{"compound": "Ge3Bi2Te6", "space_group": "Cm", "system": "I substituting for Te (site 4 of 6), 1 in 18", "method": "LDA", "remark": "doubtful: it includes the strain energy of another functional's geometry", "ΔE_sub [eV]": -0.41}
{"compound": "V2CGe", "space_group": "P63/mmc", "method": "r²SCAN", "density of electronic states g(E) within roughly 0.2 eV on either side of the Fermi level [states/eV per atom]": 0.607}
{"compound": "InAl2As2Sb", "space_group": "I-4m2", "system": "neutral As on the Al site (AsAl), 54-atom host supercell", "method": "MS-B86bl", "theoretical widest band gap in the vicinity of the Fermi level [eV]": 0.415, "theoretical HOMO-LUMO gap [eV]": 0.415}
{"compound": "IrPtCo6Si4", "space_group": "Pm", "method": "MACE-MPA-0 (machine-learned potential)", "G_VRH [GPa]": 83.11, "modulus of elasticity (Hill average) [GPa]": 223.4, "highest phonon frequency at q = 0 for the cell used in the calculation [cm-1]": 387.8, "ΔH_mix relative to IrCo3Si2 (Pmc21) and PtCo3Si2 (Pmc21) [meV atom⁻¹]": 0.942, "Poisson's ratio (Hill)": 0.344, "polycrystalline longitudinal sound velocity [km s⁻¹]": 5.877}